Zr₂TiPdTe₈, Ti_{Zr}⁰ center (site 2 of 2) in a sheet, 36-site supercell; HSE06; vacuum work function 4.8 eV
Zn3In2Ge3N8 (Cmm2), neutral In vacancy (site 2 of 2), 32-atom cell; r²SCAN; DOS within ~0.4 eV of E_F 0.230 states/eV per atom